{"formula": "In₂ZnCa₂", "sg": "C2/m", "xc": "DFT (PBEsol)", "lowest zone-center optical phonon frequency (negative if imaginary) [1/cm]": 53.13}
{"formula": "MgK₂Cl₂I₂", "sg": "I4/mmm", "xc": "MACE-MPA-0 (machine-learned potential)", "lowest zone-center optical phonon frequency (negative if imaginary) [1/cm]": 41.00}
{"formula": "C₃F₆", "sg": "P1̄", "case": "at 1 GPa", "xc": "r2SCAN+D3(BJ)", "lowest zone-center optical phonon frequency (negative if imaginary) [1/cm]": 44.95}
{"formula": "Ir₃FeHf₄", "sg": "I4/mmm", "xc": "DFT (r2SCAN)", "remark": "doubtful", "lowest zone-center optical phonon frequency (negative if imaginary) [1/cm]": 52.85}
{"formula": "RbNa2P", "sg": "R3m", "xc": "PET-MAD-S 1.6 (machine-learned potential)", "lowest zone-center optical phonon frequency (negative if imaginary) [1/cm]": 55.20}
{"formula": "SnZnCa₂BaSiO₈", "sg": "P3", "xc": "MACE-MPA-0 (machine-learned potential)", "lowest zone-center optical phonon frequency (negative if imaginary) [1/cm]": -59.95}
{"formula": "Si₂Ge₃C", "sg": "Cm", "xc": "SevenNet-0 (machine-learned potential)", "remark": "doubtful: it relaxed to a cell whose proportions differ from the given one's by over 8%", "lowest zone-center optical phonon frequency (negative if imaginary) [1/cm]": 77.71}
{"formula": "GaIn₃As₂Sb₂", "sg": "Amm2", "xc": "N12", "lowest zone-center optical phonon frequency (negative if imaginary) [1/cm]": 24.48}